crystal & space group & case & theory & remark & result \\
\hline
Cu2 O4 Sc1 & C2/c & - & DFT-HSE06 & - & largest single-site spin moment (m_max) 0.680 μ_B \\
BaPdO3 & P63mc & (11-20) surface, 11.3 Å film & vdW-DF-cx & - & E_vac − E_VBM 4.4 eV \\
La2 Y3 & R3̄m & (112̄0) slab, 7.2 Å slab & DFT-HSE06 & doubtful: it includes the strain energy of another functional's geometry & surface energy σ 1.0 J/m² \\
Pb6 S5 Te1 & P2/m & - & r2SCAN+rVV10 & - & heat of formation -0.7 eV/atom \\
Fe2IrRh3Pt3 & Cm & - & DFT (LDA) & not the ground state; doubtful: it includes the strain energy of another functional's geometry & mixing energy relative to Fe₂Ir₄Pt₃ and Fe₂Rh₄Pt₃ in the C2/m structure -9.723 meV per atom \\
Ge4 Ni4 Pt3 & P3m1 & neutral Pt vacancy defect (14-fold site), 33 atoms per supercell & DFT-PBEsol & - & DOS within ~0.4 eV of EF 0.510 states/eV per atom \\
Cu3 S2 Te2 V1 & Cmm2 & Zn substituting for Cu (site 2 of 2), on 1 of 12 sublattice sites & PET-OMat-S (machine-learned potential) & - & substitutional energy -0.2 eV \\
Cu2 Ga7 Sr3 & C2/m & (100) slab, 9.1 Å slab & DFT-r2SCAN & - & surface energy σ 0.8 J/m² \\
Hg1 Tl1 & Pm3̄m & - & SG4 & - & DOS within ~0.2 eV of EF 0.486 states/eV per atom; mean carrier speed at the Fermi energy 11.90 10⁵ m/s \\
Ru5 Sc4 W1 & P4/mmm & (110) slab, 8.9 Å slab & DFT-r2SCAN & - & surface energy σ 2.2 J/m² \\
O6 Pt1 Sr3 Zn1 & R3̄c & Sb substituting for Pt, on 1 of 4 sublattice sites & DFT-HSE06 & doubtful: it includes the strain energy of another functional's geometry & substitutional energy -0.1 eV \\
Ag4 Pd3 & Immm & (100) slab, 4.2 Å slab & WC & - & surface energy σ 1.7 J/m² \\
Ni3 Ta1 & P6₃/mmc & Nb substituting for Ta, on 1 of 6 sublattice sites & optB88-vdW & doubtful: it includes the strain energy of another functional's geometry & substitutional energy 0.3 eV \\
MnCoFe6Ni16 & Cmmm & - & DFT-r2SCAN & - & average distance between Co and its 12 nearest neighbours 2.501 Å \\
Bi1 In2 Pd8 & Cmmm & Sn substituting for In, on 1 of 6 sublattice sites & HISS & - & DOS within ~0.4 eV of EF 0.186 states/eV per atom \\
Al3 Cu1 Hf3 Ir2 & P6̄2m & - & DFT-r2SCAN & - & heat of formation -0.8 eV/atom \\
ordered Zr₀.₅Ti₀.₅PtPd₂ & P4/mmm & - & HISS & - & mixing energy relative to ZrPtPd₂ and TiPtPd₂ in the P4/mmm structure 4.836 meV per atom \\
Cd2 Mn3 O8 & C2/m & (110) slab, 5.0 Å slab & DFT-HSE06 & not the ground state & surface energy σ 1.1 J/m² \\
Al3 As3 In3 P2 Sb1 & Pmm2 & - & WC & doubtful: it includes the strain energy of another functional's geometry & mixing energy relative to In₆P₂As₃Sb and Al₆P₂As₃Sb in the Pmm2 structure 13.90 meV per atom \\
Ag6 Pt5 & C2/m & - & PET-OMAD-S (machine-learned potential) & - & heat of formation 0.0 eV/atom \\
Al2 Ni2 Pt1 Ru1 & - & (110) slab, around 8 angstroms thick, outermost aluminum swapped out for silver & optPBE-vdW & - & E_vac − EF 5.1 eV \\
Hf4Ru3Ir & I4/mmm & (100) surface, 11.4 Å film & r2SCAN+rVV10 & - & surface energy σ 2.5 J/m² \\
Ti5Mo & P-1 & (001) surface, 13.2 Å film & WC & - & E_vac − EF 3.6 eV \\
Ba1 Si2 Zn2 & I4/mmm & - & BEEF-vdW & - & mean atomic volume 21 Å³ per atom \\
In3Ga3PAs5 & Pm & neutral In-on-Ga antisite (site 2 of 3), 24-atom cell & DFT-HSE06 & - & calculated width of the largest electronic gap close to EF 0.934 eV; calculated HOMO-LUMO gap 0.934 eV \\
CaBi2S4 & R-3m & sheet, 2 layers & HSE06+D3 & - & calculated band-gap energy 2.1 eV \\
Ga2 Hf1 Nb2 & P4/mbm & (100) slab, 17.5 Å slab & r2SCAN+SOC & - & surface energy σ 2.6 J/m² \\
C2 Sb1 Sc3 & P6₃/mmc & neutral C vacancy defect, 36-site supercell, all Δμ = 0 relative to the elemental phases & DFT-HSE06 & doubtful: it includes the strain energy of another functional's geometry & E_form -0.5 eV \\
Np1 O1 Se1 & P4/nmm & S substituting for Se, on 1 of 8 sublattice sites & DFT-PBEsol & - & substitutional energy -0.2 eV \\
Ti4CoAl3 & Cm & (010) surface, 6.0 Å film & DFT (LDA) & doubtful: the cells may differ in a second way, such as a distortion that only some of them made, so their differences needn't come from the stated change & E_vac − EF 3.7 eV \\
Sc3NiGa3Ge2 & P31m & Si substituting for Ge, 1 in 6 & PBEsol+DMFT & - & largest long-lived d-shell local moment in the paramagnetic state 0.084 μ_B; instantaneous d-shell moment (maximum over sites) 1.001 μ_B \\
Hg1 Ir1 La2 Rh2 & C2/m & - & DFT-PBEsol & - & DOS within ~0.4 eV of EF 0.677 states/eV per atom; largest normal-mode wavenumber at the simulation cell's Brillouin-zone center 235.7 1/cm; mixing energy relative to La₂Rh₃Hg and La₂Ir₃Hg in the R3̄m structure -1.770 meV per atom \\